{"compound": "Mg2SnGe2O8", "space_group": "C2/m", "method": "r2SCAN meta-GGA", "reciprocal of the direction-averaged inverse hole effective mass [m_0]": 2.916, "ω_max(Γ) of the simulation cell [cm⁻¹]": 701.2}
{"compound": "rubidium aluminum hydride (Rb2AlH5)", "space_group": "P4/mmm", "method": "SCAN", "reciprocal of the direction-averaged inverse hole effective mass [m_0]": 0.992}
{"compound": "B4N3P", "space_group": "Cm", "method": "GFN1-xTB (tight binding)", "reciprocal of the direction-averaged inverse hole effective mass [m_0]": 0.498, "G_VRH [GPa]": 242.5, "polycrystalline Young's modulus (Hill) [GPa]": 570.1, "Poisson's ratio from the Hill-averaged bulk and shear moduli": 0.175, "Vickers hardness HV from an empirical formula [GPa]": 36.62}
{"compound": "Cd4Zn2Se5Te", "space_group": "Cm", "method": "r2SCAN meta-GGA", "reciprocal of the direction-averaged inverse hole effective mass [m_0]": 0.281}
{"compound": "PbCd2SSe2", "space_group": "P-3m1", "method": "r2SCAN meta-GGA", "reciprocal of the direction-averaged inverse hole effective mass [m_0]": 0.500}
{"compound": "B5N2P2As", "space_group": "Cm", "method": "rev-vdW-DF2", "remark": "doubtful: the gap is so narrow that the bands may be inverted", "reciprocal of the direction-averaged inverse hole effective mass [m_0]": 0.356}
{"compound": "LuInB2O6", "space_group": "R-3", "method": "r2SCAN+D3(BJ)-ATM", "reciprocal of the direction-averaged inverse hole effective mass [m_0]": 1.516}
{"compound": "sodium tantalum nitride (NaTaN2)", "space_group": "I-42d", "method": "DFT (PBEsol)", "remark": "doubtful", "reciprocal of the direction-averaged inverse hole effective mass [m_0]": 1.334}
{"compound": "Mg2TeSe", "space_group": "P4/mmm", "system": "1/1 SL", "method": "GLLB-SC", "remark": "doubtful", "reciprocal of the direction-averaged inverse hole effective mass [m_0]": 0.387}
{"compound": "MgCd4SSe4", "space_group": "Imm2", "method": "r2SCAN meta-GGA", "reciprocal of the direction-averaged inverse hole effective mass [m_0]": 0.356}
{"compound": "rubidium cadmium phosphide (RbCdP)", "space_group": "P4/nmm", "method": "DFT-LDA", "reciprocal of the direction-averaged inverse hole effective mass [m_0]": 0.428}
{"compound": "Sr3Bi2S4Te2", "space_group": "R-3m", "method": "mTASK", "reciprocal of the direction-averaged inverse hole effective mass [m_0]": 0.845}
{"compound": "CsRb3AuICl2", "space_group": "Pm", "method": "TM", "remark": "doubtful", "reciprocal of the direction-averaged inverse hole effective mass [m_0]": 1.870}
{"compound": "sodium silver sulfide (NaAgS)", "space_group": "Cmme", "method": "DFT-LDA", "remark": "doubtful", "reciprocal of the direction-averaged inverse hole effective mass [m_0]": 0.893}
{"compound": "tin mercury zinc sulfide (Sn2Hg2ZnS5)", "space_group": "R3m", "method": "r2SCAN meta-GGA", "remark": "doubtful: the gap is so narrow that the bands may be inverted", "reciprocal of the direction-averaged inverse hole effective mass [m_0]": 0.285}
{"compound": "CsK3H3Br", "space_group": "Pmmm", "method": "DFT (PBEsol)", "remark": "doubtful", "reciprocal of the direction-averaged inverse hole effective mass [m_0]": 1.412}
{"compound": "scandium gallium aluminum nitride (Sc2GaAlN4)", "space_group": "I-4", "method": "r2SCAN meta-GGA", "reciprocal of the direction-averaged inverse hole effective mass [m_0]": 2.620}
{"compound": "sodium calcium phosphide (NaCaP)", "space_group": "F-43m", "method": "MS2", "remark": "doubtful", "reciprocal of the direction-averaged inverse hole effective mass [m_0]": 3.166}
{"compound": "cesium sodium iridium chloride (Cs2NaIrCl6)", "space_group": "P-3m1", "method": "r2SCAN meta-GGA", "reciprocal of the direction-averaged inverse hole effective mass [m_0]": 3.422}
{"compound": "CsAcSeTe", "space_group": "R3m", "method": "r2SCAN+D3(BJ)", "reciprocal of the direction-averaged inverse hole effective mass [m_0]": 0.624}
{"compound": "CaMg2P2O8", "space_group": "R-3", "method": "r2SCAN meta-GGA", "remark": "doubtful", "reciprocal of the direction-averaged inverse hole effective mass [m_0]": 3.354}
{"compound": "Mg2ZnSeTe2", "space_group": "I-4m2", "method": "r2SCAN meta-GGA", "reciprocal of the direction-averaged inverse hole effective mass [m_0]": 0.415}
{"compound": "ZnSc2SeS3", "space_group": "Cm", "method": "DFT (PBEsol)", "reciprocal of the direction-averaged inverse hole effective mass [m_0]": 2.081, "G_VRH [GPa]": 8.63, "polycrystalline Young's modulus (Hill) [GPa]": 23.50, "Poisson's ratio from the Hill-averaged bulk and shear moduli": 0.362, "longitudinal acoustic velocity (polycrystalline average) [km s⁻¹]": 3.562}
{"compound": "strontium bismuth hafnium oxide (SrBi2HfO6)", "space_group": "R3", "method": "r2SCAN meta-GGA", "reciprocal of the direction-averaged inverse hole effective mass [m_0]": 3.282}